With r²SCAN+rVV10, we obtain for a free-standing (110) film of 8 cation layers cut from polar orthorhombic (Pca21) Hf0.5Zr0.5O2 (polar axis c, Hf and Zr in alternate planes, bare) (remark: not checked against measurements) an average bond length of 2-fold coordinated surface O of 2.00 Å, an avg. Bader charge of surface O (CN = 2) of -1.26 e, an average bond length of 3-fold coordinated surface O of 2.11 Å and an avg. Bader charge of surface O (CN = 3) of -1.31 e.